Mn2FeAs [F-43m], (110) biaxial strain, ε = +3% by PBEsol (remark: doubtful) → V/N 11.6 Å^3/atom
Pd2Zn [Pnma] by PBEsol → calculated band gap 0.00 eV
vanadium digermanide [I4/mmm] by HSE06 → V/N 14.3 Å^3/atom
ScPdNiGa [F-43m] by MACE-MPA-0 (machine-learned potential) → modulus of rigidity (Hill average) 26.39 GPa, Hill-averaged Young's modulus 74.12 GPa, C11 145.1 GPa, C12 121.0 GPa, C44 44.27 GPa, ν_VRH 0.404
Zr2NiAs2 [P63/mmc] by HSE06 → density of states within about 0.2 eV of the Fermi energy 0.140 states/eV per atom
AgTaO3 [Pm-3m], on the lattice of KTaO3 by PBEsol → C44 58.41 GPa, ν_VRH 0.307, polycrystalline longitudinal sound velocity 5.960 km s⁻¹, aggregate shear-wave velocity VS 3.147 km s⁻¹, Debye temperature ΘD from the average sound velocity 449.4 K
RbSeO2F [P21/m], (001) biaxial strain, ε = -1.6% by PBEsol (remark: doubtful) → reciprocal of the direction-averaged inverse hole effective mass 3.470 m_e
Hf4Fe2IrRh [P4/mmm] by PBEsol+DMFT → maximum long-time d-shell magnetic moment in the paramagnetic phase 0.865 Bohr magnetons, largest instantaneous d-shell magnetic moment 1.844 Bohr magnetons, QP mass enhancement 1.873